Computed values

Q: What does DFT (PBEsol) give for a Vac_{Sc}[0] center in GaIn2N4Sc (P3m1, No. 156) (periodic cell with 32 atoms) (remark: doubtful: the moment doesn't fit the electron count, so bands are partly filled on this k-mesh)?
A: The net spin moment of the cell is 1.901 μB and the largest spin moment on one atom is 0.374 μB.

Q: What does PBE+D3(BJ) give for a neutral F vacancy (next to 1 Ba and 2 Sr) in BaSrF4 (Pmn21) (24-atom cell) (remark: doubtful)?
A: The net spin moment of the cell is 0.000 μB and the largest spin moment on one atom is 0.000 μB.

Task: estimate the DFT (PBE) result for a Vac_{Si}[0] center in silicon(IV) oxide (P6_322, No. 182) (periodic cell with 36 atoms).
Answer: net spin moment of the cell 3.998 μB

Task: estimate the r2SCAN meta-GGA result for vanadium incorporated on the Zr sublattice in S4SnZr (P-3m1, No. 164) (site fraction 1/4).
Answer: net spin moment of the cell 1 μB and largest spin moment on one atom 1.118 μB

Q: What does DFT (PBE) give for a W_{Li}[0] center (3-fold site) in HfLi2O6W (R3, No. 146) (periodic cell with 40 atoms)?
A: The net spin moment of the cell is 1 μB and the largest spin moment on one atom is 0.444 μB.

Q: What does r2SCAN meta-GGA give for a Cl_{O} center in N2OSiTi (Cc, No. 9) (16.7% Cl substitution)?
A: The net spin moment of the cell is 1 μB and the largest spin moment on one atom is 0.376 μB.

Q: What does DFT (PBE) give for a Vac_{Sb}[0] center (site 1 of 3) in Al3AsSb2 (P-4m2, No. 115) (periodic cell with 24 atoms) (remark: doubtful)?
A: The net spin moment of the cell is 0.333 μB and the largest spin moment on one atom is 0.022 μB.

Q: What does DFT (PBEsol) give for Cl substituting for S (next to 4 Cd) in Cd3ZnS2Se2 (R3m) (25% Cl) (remark: doubtful)?
A: The net spin moment of the cell is 0.167 μB and the largest spin moment on one atom is 0.042 μB.

Task: estimate the DFT (PBE) result for a neutral Hf vacancy in BaSrHf2O6 (Cmmm) (30-atom cell).
Answer: net spin moment of the cell 4 μB and largest spin moment on one atom 0.517 μB

Q: What does r²SCAN+D3(BJ) give for a Te_{I} center in ClI2K3 (P-3m1, No. 164) (site fraction 1/8)?
A: The net spin moment of the cell is 1 μB and the largest spin moment on one atom is 0.641 μB.

Q: What does HSE03 give for a Si_{P} center in In2NP (P-4m2, No. 115) (site fraction 1/8) (remark: doubtful)?
A: The net spin moment of the cell is 0.250 μB and the largest spin moment on one atom is 0.044 μB.

Q: What does mBJ give for Sb substituting for Si in GeSiN2O (Cm) (1 in 6)?
A: The net spin moment of the cell is 1 μB and the largest spin moment on one atom is 0.239 μB.

Task: estimate the r2SCAN meta-GGA result for Sb substituting for Se (site 3 of 5) in a sheet of Sn3SSe5 (1 in 15) (remark: doubtful).
Answer: net spin moment of the cell 1 μB

Task: estimate the DFT (PBE) result for a Vac_{N}[0] center (site 3 of 4) in GeN4Si2 (Cc, No. 9) (periodic cell with 28 atoms).
Answer: net spin moment of the cell 0.999 μB and largest spin moment on one atom 0.136 μB

Task: estimate the DFT (PBE) result for a C_{N} center (next to 4 Sc and 2 Y) in N5Sc4Y (C2/m, No. 12) (6.67% C substitution) (remark: doubtful).
Answer: net spin moment of the cell 0.105 μB and largest spin moment on one atom 0.035 μB

Q: What does r2SCAN meta-GGA give for N substituting for O (site 3 of 6) in Ga3AlO6 (Cm) (8.33% N)?
A: The net spin moment of the cell is 1 μB and the largest spin moment on one atom is 0.520 μB.

Task: estimate the LAK result for Se substituting for Br (site 2 of 2) in CsBrF4 (C2/m) (1 in 4).
Answer: net spin moment of the cell 1 μB and largest spin moment on one atom 0.483 μB

Task: estimate the DFT-LDA result for Mg substituting for In (next to 1 As, 1 P and 2 Sb) in In2Al2SbPAs2 (Pm) (12.5% Mg) (remark: doubtful).
Answer: net spin moment of the cell 0.000 μB and largest spin moment on one atom 0.000 μB

Task: estimate the LDA+U result for a Vac_{F}[0] center in thallium fluorosilicate (Fm-3m, No. 225) (periodic cell with 36 atoms).
Answer: net spin moment of the cell 0.928 μB and largest spin moment on one atom 0.290 μB

Task: estimate the DFT (PBE) result for N substituting for O (site 1 of 3) in MgZnGeO4 (C2/m) (6.25% N).
Answer: net spin moment of the cell 0.999 μB and largest spin moment on one atom 0.382 μB

Task: estimate the mBJ result for a Ge_{Ga} center in GaInS3 (R32, No. 155) (25% Ge substitution) (remark: doubtful).
Answer: net spin moment of the cell 0.906 μB and largest spin moment on one atom 0.226 μB

Q: What does rSCAN give for a Cd_{In} center in Ga2InN3 (P-3m1, No. 164) (site fraction 1/4)?
A: The net spin moment of the cell is 1 μB and the largest spin moment on one atom is 0.085 μB.

Q: What does PBE0 give for a Sn_{P} center in ordered GaP0.5As0.5 (P3m1, No. 156) (site fraction 1/9) (remark: doubtful)?
A: The net spin moment of the cell is 1 μB.

Task: estimate the DFT (PBEsol) result for a neutral N interstitial in Ca6MnN5 (P63/mcm) (24-atom cell).
Answer: net spin moment of the cell 3 μB and largest spin moment on one atom 1.519 μB